{"formula": "gas-phase reaction Si(NEt2)(OMe)3 → SiH(OMe)3 + EtN=CHMe", "xc": "transition-state theory on ωB97M(2)//PBE0-D3(BJ)", "remark": "not checked against measurements", "lg(k∞/s⁻¹) at T = 200 °C": -21.5, "lg(k∞/s⁻¹) at T = 300 °C": -15.5, "lg(k∞/s⁻¹) at T = 400 °C": -11.2}
{"formula": "Si(110), each top Si atom capped by one H, after adsorption of 6.4 H nm⁻²", "case": "reaction H(g) → H(surface), 1.25 nm^2 surface supercell", "xc": "HSE06//r2SCAN+rVV10", "remark": "r2SCAN+rVV10 missed its lab check on metals; a rebuilt layer, which a real surface needn't reach", "integral reaction energy at this coverage, averaged from zero coverage [eV]": -2.22}
{"formula": "face-centered cubic Pb", "case": "single-crystalline, specularity parameter p = 0, average over crystal orientations", "xc": "RPBE + a Boltzmann size-effect model", "remark": "the lattice has imaginary phonons at 295 K in one or more functionals", "295 K resistivity of a 5 nm-thick film [μΩ cm]": 24.6, "295 K resistivity of a 10 nm-thick film [μΩ cm]": 20.1, "295 K resistivity of a 20 nm-thick film [μΩ cm]": 17.8, "295 K resistivity of a 50 nm-thick film [μΩ cm]": 16.6}
{"formula": "solid Cu(C4H2Cl6N3)2 (C4H2Cl6N3 has SMILES N=C(N=C([NH-])C(Cl)(Cl)Cl)C(Cl)(Cl)Cl)", "case": "molecular crystal, space group P-1, Z = 1 in the primitive cell", "xc": "PBE0-D4//rev-vdW-DF2", "remark": "the same calculation in rev-vdW-DF2 missed its lab check on differences between like compounds", "sublimation energy excluding zero-point and thermal contributions [kJ mol⁻¹]": 163.9, "heat of sublimation at 298 K [kJ mol⁻¹]": 159.6, "static sublimation energy (D4 dispersion term only) [kJ mol⁻¹]": 193.2}
{"formula": "Si-O bond-breaking step in the wet etch of Si(CH3)(OH)2-OSiH3 (cluster model of an organosilicate low-k dielectric) by aqueous OH⁻ with N(CH3)4⁺", "case": "1 M pre-complexed etchant, +3 explicit H2O, associative route", "xc": "ωB97M-V/C-PCM//B3LYP-D4", "remark": "this method missed its lab check", "complexation free energy at 25 °C (reactant complex minus separated reactants) [kJ mol⁻¹]": -24.6, "ΔG of TS1 for Si-O bond formation at 25 °C with respect to the separate reactants [kJ mol⁻¹]": 34.7, "G_rel of the intermediate (adduct, 25 °C, separated reactants as reference) [kJ mol⁻¹]": 14.3, "Gibbs energy at 25 °C of the second transition state, where the silicon–oxygen bond breaks, referenced to infinitely separated reactants [kJ mol⁻¹]": 25.5, "relative free energy of the product complex (PC) at 25 °C, with the sum of the isolated reactants set to zero [kJ mol⁻¹]": -36.6}
{"formula": "CHCC adsorbed on Al/Ir-terminated IrAl(110)", "xc": "r2SCAN+rVV10//rev-vdW-DF2", "remark": "the same calculation in rev-vdW-DF2 missed its lab check", "formation energy ΔEf with respect to gaseous CH4 and H2 [eV]": 5.63}
{"formula": "H2O + SiH(OH)(SiH3)(SnH3) reaction yielding Si(OH)2(SiH3)(SnH3) + H2 in water", "case": "un-ionized molecules at 1 M in pure water, without explicit solvation", "xc": "DLPNO-CCSD(T)/CBS//B3LYP-D4 plus ωB97M-V/SMD solvation", "remark": "checked against only a few measurements", "ΔG_rxn at 25 °C [kJ mol⁻¹]": -71.7}
{"formula": "Sc(CH3C(O)CHC(CH2)O)(acac)2 adsorbed on Al/Sc-terminated Al3Sc(111)", "case": "acac: acetylacetonate", "xc": "optB88-vdW//rev-vdW-DF2", "remark": "the same calculation in rev-vdW-DF2 missed its lab check", "formation energy ΔEf with respect to solid scandium and gaseous CH4, H2O and H2 [eV]": 6.56}
{"formula": "pristine TiN(100)", "case": "ordered monolayer of the thiol C4H10S (R-SH → RS* + ½ H2, R = butyl), 3.2 × 10¹⁴ molecules/cm², 2 per cell", "xc": "optB88-vdW on rev-vdW-DF2 geometries", "remark": "not checked against measurements; noisy by about 0.05 eV", "Φ_bare [eV]": 3.19}
{"formula": "beta-Si3N4", "sg": "P63/m", "case": "Pt on Si's site, charge -3, spin 1/2, about C1 symmetry, nucleus: Pt with 4 N at 2.00 to 2.28 Å and 1 Si at 2.30 Å, part of the defect and with the most spin", "xc": "r2SCAN on HSE06 geometries", "Voronoi spin population of the atom [electrons]": 0.577}
{"formula": "a parallel bilayer of PtSe2 on GaSe midway between AbbA BcA and AbbA CaB stacking", "case": "sites lettered from the bottom, anions in capitals, strained to a common lattice", "xc": "rev-vdW-DF2", "remark": "not checked against measurements", "potential step (top vacuum minus bottom vacuum) [mV]": -166.2}
{"formula": "the transition state of the gas-phase protolysis Ni(CH2CHCH2)2 + CH3OH → Ni(CH2CHCH2)(CH3O) + CH3CHCH2", "case": "singlet path", "xc": "ωB97X-D3(BJ)", "length of the developing hydrogen–carbon bond [Å]": 1.36, "MBO of the forming H–C bond": 0.56}
{"formula": "inward hopping of N at the Mo (111) facet", "case": "1.9 N atoms/nm², from the lowest-energy site within 2.15 Å below the surface to the lowest-energy site at a depth of 2.15–4.3 Å", "xc": "RPBE on rescaled rev-vdW-DF2 geometries", "overall activation energy (no ZPE) [eV]": 1.03}
{"formula": "polar o-ZrO2 with 9.38% of the cations replaced by Mg and 4.69% of the O sites left vacant as compensation", "case": "zero stress, single Zr29Mg3O61 SQS, single domain, axis 1 ∥ long axis, axis 3 ∥ P (fluorite reference)", "xc": "DFT-LDA", "remark": "not checked against measurements; a more distorted form of the stress-free polar phase is lower; functionals disagree widely", "piezoelectric stress constant e33 [C m⁻²]": -0.07}
{"formula": "manganese at the coincidence interface joining Cu(111) to a graphene bilayer", "case": "solute coverage of one atom per 0.66 nm², surface unit cells matched 12:13, relative rotation 16.1°, -1.5% and -1.5% strain on graphene", "xc": "r2SCAN+rVV10", "remark": "not checked against measurements; an idealized interface, with no sites tried inside the graphene", "free-surface segregation energy from a substitutional site in bulk Cu (negative if bound) (solute on the graphene fracture surface) [eV]": 3.10}
{"formula": "gas-phase reaction SiH3N(C(CH3)(NCH3))(CH3) → SiHN(C(CH3)(NCH3))(CH3) + H2", "xc": "optB88-vdW//PBE0-D3(BJ)", "remark": "not checked against measurements", "ΔrH(298 K) [kJ mol⁻¹]": 97.3}